{"compound": "AuCd-type MoPt", "method": "r2SCAN meta-GGA", "magnetic moment [μB per atom]": 0.00}